* isolated Cr adatom at the A-type step (square microfacet) of Ni(111): r2SCAN+rVV10 E(step foot) − E(terrace) -0.755 eV
* adsorbate-free Cu (100) facet, surface Cu atom (bonded to 8 Cu, and to 2 Si of the adsorbate; 0.1 Å above the adsorbate-free surface's top heavy atom) beside reacted Si2H6 (split into 2 × SiH3 (on Cu)), θ = 0.99 nm⁻²: r2SCAN ΔSCF on r2SCAN+rVV10 geometries (remark: its lab check passed, but had no case like this; other products may be lower) Cu 2p3/2 BE (vs. EF, one-point calibration to experiment) 933.20 eV, Cu 2p3/2 core-level shift with respect to the substrate line 0.40 eV, initial-state part of BE(Cu 2p3/2) − BE(substrate Cu 2p3/2) 0.43 eV, final-state (screening) contribution to the Cu 2p3/2 binding energy shift from the substrate line -0.03 eV
* amorphous Ga-Zn mixed oxide with a molar Ga-to-Zn ratio of 1:5, O atom (bonded to 1 Ga and 2 Zn at 1.81 to 1.92 Å) (the higher in coupling of 2 such), defect-free quenched configuration #6: LAK on r2SCAN geometries (remark: such values missed their lab check; a learned potential made the glass) electric quadrupole coupling constant C_Q of the O-17 nucleus 4.05 MHz
* sinoite (disilicon dinitride oxide), F(O)–O(N) complex, charge +1, spin 1/2, about C1 symmetry, nucleus: O with 3 Si at 1.72 to 1.86 Å, part of the defect, 1.86 Å from the atom with the most spin: HSE (remark: this charge is never the stable one) isotropic ¹⁷O HFCC -164 MHz, ¹⁷O anisotropic hfi parameter (A∥ − a)/2 -13.4 MHz, e²qQ/h for ¹⁷O 5.94 MHz, asymmetry of the EFG tensor 0.29, integrated spin magnetization in the atom's Voronoi volume 0.108 electrons, Ns↑ − Ns↓ in the atom's PAW sphere 0.017 electrons
* GaN(0001) with 0.75 ML Cl (three per four top-layer Ga atoms), one impact of a neutral 5 eV H atom, straight down the normal, aimed 1.42 Å off the Cl atom sitting 1.8 Å above the top and 0.16 Å off the Ga atom sitting 0.1 Å below the top, slab at 0 K, at the point of strongest force on the projectile: r2SCAN+rVV10 on r2SCAN geometries (remark: not checked against measurements; one trajectory, not a mean) PE vs. resting slab + distant projectile 3.82 eV
* PFO* → PF* + O* on Rh(100): r2SCAN+rVV10//rev-vdW-DF2 (remark: not checked against measurements) energy change of the surface reaction, each species adsorbed on its own -0.40 eV
* In-Ga-Zn oxide (amorphous, 1:3:6 metal atomic ratio), O atom (bonded to 2 In and 1 Ga at 1.81 to 2.14 Å), defect-free quenched configuration #8: r2SCAN with semicore states (remark: such values missed their lab check; a learned potential made the glass) electric quadrupole coupling constant C_Q of the O-17 nucleus 3.94 MHz
* amorphous HfF4 (a-HfF4), ligand transfer F* + SiHCl(CH3)2 → H* + SiFCl(CH3)2, which hands H to a top Hf atom (originally bonded to 6 F), 1.39 nm^2 surface supercell: transition-state theory on HSE06-D3(BJ)//r2SCAN+rVV10 (remark: r2SCAN+rVV10 missed its lab check on barriers; one site of one small amorphous model; the products lie above the transition state) log10 of the rate in s⁻¹ at which a free site reacts over the barrier with the gas at 1 Torr, 150 °C -6.0, log10 of the rate in s⁻¹ at which a free site reacts over the barrier with the gas at 1 Torr, 250 °C -4.9, log10 of the rate in s⁻¹ at which a free site reacts over the barrier with the gas at 1 Torr, 350 °C -4.2, log10 of the first-order rate constant in s⁻¹ for reaction of the adsorbed reactant at 150 °C -2.6, log10 of the first-order rate constant in s⁻¹ for reaction of the adsorbed reactant at 250 °C 0.1, log10 of the first-order rate constant in s⁻¹ for reaction of the adsorbed reactant at 350 °C 2.0
* the reaction AlH3(N(CH3)3)* → AlH3* + N(CH3)3* on Ru(0001) precovered with 11.8 F per nm², 1.02 nm² cell: RPBE//rev-vdW-DF2 (remark: only an estimate, as no saddle converged; the clean surface's value is doubtful) ΔEa,app (covered − clean), with gas-phase reference states 0.77 eV
* SrO:Ba (rock salt, 1 Ba_Sr in 16 f.u.), stress-free, space group Im-3m, pseudocubic axes a ≤ b ≤ c, single domain at 0 K and fixed strain: r2SCAN+rVV10 with PBEsol's Born charges and ε∞ (remark: not checked against measurements) effective dielectric constant along the c axis over a ±1 MV/cm field range 18.5, P_ind along c (E = 1 MV/cm) 1.55 μC cm⁻², stored energy density U under an electric field of 1 MV/cm along c 0.77 J/cm³
* Gd-doped antipolar orthorhombic Pbca Hf0.5Zr0.5O2 with 6.25% Gd on the cation sites and 1.56% charge-compensating O vacancies on the O sites, epitaxial constraint: polar phase (001), biaxial strain +2%, orientation of lowest energy for this phase, 1 SQS, Hf15Zr15Gd2O63: GGA-PBEsol (remark: not checked against measurements) minimum pseudocubic lattice parameter 4.951 Å, intermediate pseudo-cubic cell parameter 5.154 Å, max(apc, bpc, cpc) 5.364 Å
* Si(110) with adsorbed H covering the rest of the surface, band of the Si-H stretch of SiH bonded to three Si (one mode per cell) at the reacting site after the step Ge2H6(g) → Ge2H5* + H* (at two bonded surface atoms (bare Si and bare Si)), supercell cross-section 1.3 nm²: GGA-PBEsol (remark: not checked against measurements; the product may have lower forms; rough, from few k-points) IR intensity per cell summed over both in-plane directions 57 km/mol
* a free-standing (100) film of 6 cation layers cut from polar orthorhombic (Pca21) Hf0.5Zr0.5O2, polar axis c, Hf and Zr in alternate planes, 1×2 cell, bare, doped with 2 Sc for Hf and 1 O vacancy per 51 Å² cell, dopants in the second cation layer at the face with the lower vacuum level before doping: r2SCAN+rVV10 (remark: not checked against measurements; the doped film is only metastable; the k-mesh can miss a band edge) IP at the higher-vacuum-level face (pre-doping) 7.59 eV, IP (face with the lower vacuum level prior to doping) 7.18 eV, χ at the face whose vacuum level was higher before doping 3.80 eV, χ, face with the lower vacuum level pre-doping 3.39 eV, calculated bandgap energy (counting any surface states) 3.79 eV
* bilayer of a-SiO2 on top of a-InGaZnO4, O atom (bonded to 1 H at 0.96 Å and 2 In at 2.10 to 2.19 Å; bonded to the added H; 4.0 Å into the amorphous InGaZnO4 from the interface) at an O vacancy with added 2 H (charge +4; 6.0 Å into the amorphous InGaZnO4 from the interface) in a stack: PBEsol ΔSCF on HSE06 geometries (remark: atoms' shifts narrowly missed their lab check; one small model of the interface; includes a wider rearrangement of the stack; an unsure alignment; the passivant doesn't stay bonded at the defect) core-level shift (CLS) of O 1s from its mean binding energy inside the pristine (defect-free) amorphous InGaZnO4 1.77 eV, ΔE_init(O 1s) relative to the mean binding energy inside defect-free a-InGaZnO4 1.09 eV, O 1s binding energy shift arising from final-state effects, relative to the average line inside the amorphous InGaZnO4 in the absence of the defect 0.68 eV
* 4H-SiC [P63mc], As on Si's site next to vanadium (V, which isn't a vacancy) on Si's site, 4H polytype, charge 0, spin 1, on the hexagonal site of Si and the quasi-cubic site of Si, about Cs symmetry, nucleus: Si with 4 C at 1.84 to 1.90 Å, 3.1 Å from the atom with the most spin, mean of 2 alike: r2SCAN on HSE06 geometries integrated spin magnetization in the atom's Voronoi volume 0.011 electrons
* zincblende Si0.5Ge0.5, Ga(Si)–P(Ge) complex, an ordered alloy, charge 0, C3v symmetry, local vibrational mode: the 3rd highest of 4, mostly of atoms other than the defect's P, 2-fold degenerate, in a phonon gap: r²SCAN (remark: its lab check passed, but had no case like this) harmonic vibrational frequency 270 cm⁻¹, ω_harm (64-site cell, 1 k-point) 271 cm⁻¹
* wurtzite aluminum nitride [No. 186], Al(i), charge +3, Cs symmetry, local vibrational mode: the highest of 2, mostly of atoms other than the defect's Al: r²SCAN (remark: may lie within the host's longitudinal optical band) ¹⁴N → ¹⁵N isotope shift of the harmonic frequency for substitution at a nearby N atom -7.8 cm⁻¹
* triclinic ordered GeSe0.25S0.75 [No. 2], Mo(Ge), ordered alloy, Wyckoff position 2i, coordinated by 3 S at an average distance of 2.44 Å: HSE dNN(Mo–S) at q = +1 2.42 Å, distance of the Mo atom from the lattice site, charge +1 0.77 Å, dNN(Mo–S) at q = 0 2.45 Å, distance of the Mo atom from the lattice site, charge 0 0.84 Å, dNN(Mo–S) at q = -1 2.44 Å, distance of the Mo atom from the lattice site, charge -1 0.90 Å
* zincblende gallium(III) arsenide, F(As), overall spin moment 0 μB when the defect charge is +2, 1 μB when it is +1: r²SCAN (remark: one charge is never the lowest (negative U)) mass-weighted structural difference ΔQ = (Σ mi ΔR_i²)^½ between charge states +2 and +1 5.01 amu^½ Å, max. atomic displacement, +2/+1 0.53 Å
* amorphous In-Zn oxide (In:Zn = 2:1), O atom (bonded to 2 In and 2 Zn at 2.06 to 2.15 Å), defect-free, quenched sample 4: r2SCAN with semicore states (remark: such values missed their lab check; a learned potential made the glass) electric quadrupole coupling constant C_Q of the O-17 nucleus -1.46 MHz
* In-Ga-Zn oxide (amorphous, 2:3:1 metal atomic ratio), O atom (bonded to 2 In and 2 Ga; 3.01 Å from the defect) at interstitial H (charge -1; as a hydroxyl; nearest metals Ga at 2.4 Å, Ga at 2.5 Å, In at 2.6 Å, Ga at 2.7 Å and In at 2.9 Å): HSE06 on r2SCAN geometries (remark: such values missed their lab check; a learned potential made the glass; it may ionize in a larger cell; metals trap two of the electrons, and in HSE06 such forms are almost never as stable as charge +1) electric quadrupole coupling constant C_Q of the O-17 nucleus 3.35 MHz
* cubic magnesia (MgO) [No. 225], F(O)–Ti(Mg) complex, lowest formation energy configuration for each q: HSE (remark: the supercell may bias an open shell's anisotropy; not checked against measurements) elastic dipole P at charge +1, Fermi level at the valence band maximum, with Pij = P δij (positive for expansion of the host) 5.7 eV
* In-Ga-Zn oxide (amorphous, 1:1:2 metal atomic ratio), O atom (neighbours In at 2.12 Å (which has 4 O), In at 2.16 Å (5 O), In at 2.32 Å (5 O), In at 2.40 Å (6 O); 2.87 Å from the defect) at an O vacancy with one H 4.3 Å away (charge 0; as H on metal; the missing O was bonded to 2 In and 2 Zn; the metals nearest to the vacant site are Zn at 1.9 Å, In at 2.1 Å, Zn at 2.2 Å, Zn at 2.6 Å and Zn at 3.2 Å): LAK on r2SCAN geometries (remark: a learned potential made the glass; it may ionize in a larger cell; this form is never the stable one in HSE06) Ns↑ − Ns↓ in the atom's PAW sphere 0.005 electrons, p-projected spin density integrated over the atomic PAW sphere 0.045 electrons
* Ir-Ir contact between fcc (111) faces with interfacial H at 3.5 at/nm², stack order bottom → top, close-packed atomic rows parallel, both electrodes aligned: PBEsol with spin–orbit coupling + Landauer transport (remark: the same calculation in r2SCAN missed its lab check on sharp joins of pure metals; an idealized interface) area-specific resistance 0.173 fΩ m², electron reflection coefficient R (mean) 23.9 %, ballistic Landauer conductance per unit area 1.378 ×10¹⁵ S/m²